compound	symmetry	theory	result
Zn2GeSiN4	#4	the study of doping limits (r²SCAN, against HSE06's band edges)	n-type doping limit below the conduction-band bottom 0.56 eV; p-type doping limit above the valence-band top 1.46 eV
Ca3Ti2O7	Cmc21	the study of doping limits (r²SCAN+rVV10, against HSE06's band edges)	n-type doping limit below the conduction-band bottom -0.94 eV; p-type doping limit above the valence-band top 1.37 eV
Cu2SiS3	#36	the study of doping limits (r²SCAN+rVV10, against HSE06's band edges)	n-type doping limit below the conduction-band bottom 1.15 eV; p-type doping limit above the valence-band top -0.44 eV; lower doping limit -0.44 eV
CaIn2P2	#194	the study of doping limits (r²SCAN, against HSE06's band edges)	n-type doping limit below the conduction-band bottom -0.012 eV; p-type doping limit above the valence-band top -1.16 eV
Cu2InGaS4	#121	the study of doping limits (r²SCAN+rVV10, against HSE06's band edges)	n-type doping limit below the conduction-band bottom 0.07 eV; p-type doping limit above the valence-band top -0.27 eV
Zn2GeS4	#121	the study of doping limits (r²SCAN, against HSE06's band edges)	n-type doping limit below the conduction-band bottom 0.96 eV; p-type doping limit above the valence-band top 0.79 eV; higher doping limit 0.96 eV
wurtz-stannite AgCd2GaS4	-	the study of doping limits (r²SCAN, against HSE06's band edges)	n-type doping limit below the conduction-band bottom 0.25 eV; p-type doping limit above the valence-band top 0.70 eV; lower doping limit 0.25 eV
Ba2MgMoO6	#225	the study of doping limits (r²SCAN+rVV10, against HSE06's band edges)	n-type doping limit below the conduction-band bottom -0.78 eV; p-type doping limit above the valence-band top 1.04 eV
brownmillerite-type Sr2In2O5	-	the study of doping limits (r²SCAN, against HSE06's band edges)	n-type doping limit below the conduction-band bottom -0.47 eV; p-type doping limit above the valence-band top 0.17 eV; lower doping limit -0.47 eV
ilmenite-type MgSnO3	-	the study of doping limits (r²SCAN, against HSE06's band edges)	n-type doping limit below the conduction-band bottom 0.12 eV; p-type doping limit above the valence-band top 2.02 eV
KCuHfS3	#63	the study of doping limits (r²SCAN+rVV10, against HSE06's band edges)	n-type doping limit below the conduction-band bottom 0.16 eV; p-type doping limit above the valence-band top -0.69 eV
Mg2SnGeN4	Pmn21	the study of doping limits (r²SCAN+rVV10, against HSE06's band edges)	n-type doping limit below the conduction-band bottom -0.07 eV; p-type doping limit above the valence-band top 1.17 eV
SrSiO3	#221	the study of doping limits (r²SCAN, against HSE06's band edges)	n-type doping limit below the conduction-band bottom 0.60 eV; p-type doping limit above the valence-band top 0.85 eV
Tm2Si9B36C	Cm	the study of doping limits (r²SCAN, against HSE06's band edges)	n-type doping limit below the conduction-band bottom 0.25 eV; p-type doping limit above the valence-band top 0.17 eV
BiGeTe3	#162	the study of doping limits (r²SCAN+rVV10, against HSE06's band edges)	n-type doping limit below the conduction-band bottom 0.09 eV; p-type doping limit above the valence-band top -0.34 eV
KSnO2	#2	the study of doping limits (r²SCAN, against HSE06's band edges)	n-type doping limit below the conduction-band bottom 0.76 eV; p-type doping limit above the valence-band top 0.90 eV